DFT results

RbLaSnBr6 in P312, #149 was studied in MACE-MPA-0 (machine-learned potential), where its elastic tensor component C44 equals 4.00 GPa, its ν_VRH equals 0.300, its aggregate compressional wave velocity VP equals 1.997 km/s, its transverse sound velocity vt of the polycrystalline aggregate equals 1.067 km/s and its θD from elastic constants equals 99.98 K.

Within LDA, ordered Sn0.25Ge0.375Si0.375 in Amm2, #38 is found to have an enthalpy of formation of 0.09 eV atom⁻¹.